| Formula | Symmetry | Theory | Remark | Bulk modulus [GPa] |
|---|---|---|---|---|
| Al3P2As | P3m1 | GGA-PBE | - | 77 |
| InGa₃AlSb₅ | Imm2 | MACE-MPA-0 (machine-learned potential) | - | 48 |
| Sc₂SbFeO₆ | Cm | PET-OMat-S (machine-learned potential) | - | 54 |
| Co₃Ag | Imm2 | EAM (force field) | - | 151 |
| Fe₃Ni₅Zn₂ | P4/mmm | MACE-MPA-0 (machine-learned potential) | - | 162 |
| zinc-blende SiGe | F4̄3m | SevenNet-l3i5 (machine-learned potential) | - | 79 |
| GaAlP₂ | P3m1 | GGA-PBE | doubtful | 79 |
| spinel ZnIn₂O₄ | Fd3̄m | PBEsol+D3 | - | 155 |
| ZnSnF₆ | Pm | PBE+D3(BJ) | - | 54 |
| Ge7Si | Pmn21 | GGA-PBEsol | - | 71 |
| Si₇C | P4̄3m | PET-OMat-S (machine-learned potential) | - | 102 |
| In5P3As2 | Imm2 | GGA-PBEsol | - | 62 |